formula	space group	system	method	result
BaTi3O7	C2/c	-	r²SCAN	atomic volume 12.2 Å3/atom
YThFeCo3Al2	Pmma, No. 51	-	r²SCAN	K0 86 GPa
CsBaTa3Ru8In2Sn5	Pmm2, No. 25	-	r2SCAN+rVV10	density 8.86 g/cc; energy above the lowest-energy combination of other phases 80 meV per atom; E_coh 5.55 eV/atom; total density of states (TDOS) at EF 0.22 per eV per atom
HfNiB	Pnma, No. 62	-	r²SCAN	atomic volume 11.9 Å3/atom
K11CuSi12O12N12	P1	-	r2SCAN+rVV10	E_f -1.86 eV/atom
Zn2SnSiN4	Pc, No. 7	-	r²SCAN	density 5.88 g/cc; energy above the lowest-energy combination of other phases 12 meV per atom; E_coh 4.27 eV/atom
Sr3AlHO4	I4/mcm	-	r²SCAN	density 4.65 g/cc; energy above the lowest-energy combination of other phases -24 meV per atom; E_coh 5.27 eV/atom
Cu2Cd2Zn2GeS7	Imm2, No. 44	-	r²SCAN	shear modulus 28 GPa; modulus of elasticity in tension 74 GPa
Ta3W14In2Se	Amm2, No. 38	-	r²SCAN	E_f -0.04 eV/atom
Li2Ga2TiGeO8 (110) surface	P222_1, No. 17	-	r²SCAN	ionization energy 7.02 eV
Sr2LaMoO5N	Cmc21	-	HSE06	computed minimum direct band gap 4.45 eV; computed Eg (with SOC) 4.36 eV
Ru2TaSn (114) surface	I4/mmm, No. 139	-	r²SCAN	work function Φ 4.02 eV
W10Ge10Si9	C2/m, No. 12	no spin	r²SCAN	E_f -0.08 eV/atom
Ba4WO7	P2_1/c, No. 14	-	HSE06	computed VBM–CBM gap 3.92 eV
Lu2Zr11C12	P-1	-	r²SCAN	shear modulus 150 GPa; modulus of elasticity in tension 359 GPa
Cu2Ga3	P4/mmm, No. 123	-	r2SCAN+rVV10	atomic volume 14.2 Å3/atom